Formula	Space group	System	Theory	Remark	Surface energy γ [J/m²]
Ag4Au4Pd(001)	#139	6.0 Å film	optPBE-vdW	doubtful: it includes the strain energy of another functional's geometry	1.08
AgAl(100)	#123	4.3 Å film	EAM (force field)	-	1.14
LaZr2Ir2	I4/mmm	(100) surface, 9.0 Å film	HSE06	doubtful: it includes the strain energy of another functional's geometry	1.65
BaMgAuZn	R3m	(11-20) surface, 9.4 Å film	PBEsol	-	0.72